Calculated properties

* PbFe(TeO3)2 (C2/c): r2SCAN+U+rVV10 mean Bader basin volume (Pb) 21.3 Å³, mean Bader basin volume (Fe) 14.4 Å³, mean Bader basin volume (Te) 21.4 Å³, mean Bader basin volume (O) 15.2 Å³